- K1 S2 Ti1 in No. 166, (11-20) in-plane biaxial strain of -3%: DFT-PBE electronic density of states near the Fermi level (within about 0.2 eV) 0.460 states/eV per atom, Fermi velocity averaged over the Fermi surface 2.082 10⁵ m/s, spin polarisation in the vicinity of the Fermi level 52.07 %, largest atomic spin magnetic moment 0.731 μ_B, E_strain 15.97 meV/atom, mean in-plane normal stress in the tension-positive convention -4.035 GPa
- Co3 Ni1 Si4 in No. 146, -3% biaxial strain in (0001), no Poisson relaxation: WC electronic density of states near the Fermi level (within about 0.2 eV) 0.380 states/eV per atom
- GeTe in P63/mmc: optB88-vdW (remark: doubtful) electronic density of states near the Fermi level (within about 0.2 eV) 0.100 states/eV per atom
- Bi3AlN4 in P-43m, on the lattice of Y3AlN4: revPBE electronic density of states near the Fermi level (within about 0.2 eV) 0.447 states/eV per atom
- LiGaGe in P63mc: DFT-PBE (remark: doubtful) electronic density of states near the Fermi level (within about 0.2 eV) 0.079 states/eV per atom
- rock-salt titanium nitride in No. 225, +3% strain applied along the [001] axis: DFT-PBEsol electronic density of states near the Fermi level (within about 0.2 eV) 0.417 states/eV per atom, Fermi velocity averaged over the Fermi surface 7.083 10⁵ m/s, E_strain 12.76 meV/atom, σ_uniaxial (tensile > 0) 14.91 GPa
- Mg2Co3Ni3C2 in P-4m2: RPBE electronic density of states near the Fermi level (within about 0.2 eV) 0.662 states/eV per atom
- Bi1 K2 O6 Ta1 in No. 123: DFT (r2SCAN) (remark: doubtful) electronic density of states near the Fermi level (within about 0.2 eV) 0.085 states/eV per atom
- Au2In3Sn in R3m, +1% uniaxial strain along [1-100]: PBE+D3(BJ) electronic density of states near the Fermi level (within about 0.2 eV) 0.356 states/eV per atom
- gray antimony (Sb), +2.25% biaxial strain in (11-20), no Poisson relaxation: DFT-PBE (remark: doubtful: the k-mesh, or the interpolation on it, may be too coarse) electronic density of states near the Fermi level (within about 0.2 eV) 0.065 states/eV per atom
- Si2 Ta1 Ti1 in No. 25: DFT-PBE electronic density of states near the Fermi level (within about 0.2 eV) 0.411 states/eV per atom, Fermi velocity averaged over the Fermi surface 6.150 10⁵ m/s
- rutile tantalum dioxide: DFT-PBEsol electronic density of states near the Fermi level (within about 0.2 eV) 0.397 states/eV per atom
- BaSn2P2 in I4/mmm: DFT-PBEsol electronic density of states near the Fermi level (within about 0.2 eV) 0.425 states/eV per atom
- Co2 Cr1 in No. 139: rSCAN electronic density of states near the Fermi level (within about 0.2 eV) 1.338 states/eV per atom, Fermi velocity averaged over the Fermi surface 2.815 10⁵ m/s
- Au1 Cs2 F6 Pt1 in No. 225: DFT-PBE electronic density of states near the Fermi level (within about 0.2 eV) 0.182 states/eV per atom
- fluorite-type Al2Cu in Fm-3m: DFT-PBEsol electronic density of states near the Fermi level (within about 0.2 eV) 0.281 states/eV per atom, Fermi velocity averaged over the Fermi surface 11.49 10⁵ m/s, ΔE (vs. C2/m phase) -108.8 meV/atom
- ordered PdGe0.5Si0.5 in No. 26: rev-vdW-DF2 electronic density of states near the Fermi level (within about 0.2 eV) 0.244 states/eV per atom
- β-LiPb in Pm-3m: DFT-PBE electronic density of states near the Fermi level (within about 0.2 eV) 0.352 states/eV per atom, Fermi velocity averaged over the Fermi surface 13.80 10⁵ m/s, G_VRH 12.63 GPa, Young's modulus (Voigt–Reuss–Hill average) 33.55 GPa, elastic stiffness constant C11 46.04 GPa, elastic stiffness constant C12 25.97 GPa
- NiAs-type molybdenum mononitride in No. 194, (11-20) in-plane biaxial strain of -1.6%: DFT-PBE electronic density of states near the Fermi level (within about 0.2 eV) 0.446 states/eV per atom, Fermi velocity averaged over the Fermi surface 7.152 10⁵ m/s
- Ba1 S6 Sn1 Ti2 in No. 123, under 0.5 GPa pressure: DFT-PBEsol (remark: doubtful) electronic density of states near the Fermi level (within about 0.2 eV) 0.261 states/eV per atom
- CoMn in P-6m2: DFT-PBE (remark: doubtful) electronic density of states near the Fermi level (within about 0.2 eV) 1.384 states/eV per atom, Fermi velocity averaged over the Fermi surface 3.012 10⁵ m/s
- Hf1 N4 Nb2 W1 in No. 10: DFT-PBE electronic density of states near the Fermi level (within about 0.2 eV) 0.454 states/eV per atom
- rutile CrO2 in P42/mnm, +1% uniaxial strain along [001]: DFT (LDA) electronic density of states near the Fermi level (within about 0.2 eV) 0.245 states/eV per atom, spin polarisation in the vicinity of the Fermi level 99.53 %, largest atomic spin magnetic moment 1.958 μ_B
- B20 manganese monosilicide, (001) in-plane biaxial strain of +0.5%: revTPSS electronic density of states near the Fermi level (within about 0.2 eV) 0.522 states/eV per atom, spin polarisation in the vicinity of the Fermi level -72.44 %, largest atomic spin magnetic moment 1.059 μ_B; vs experiment: unstrained MnSi (cubic B20, P213): ordered moment 0.4 μB (for Mn, helimagnetic ordered state)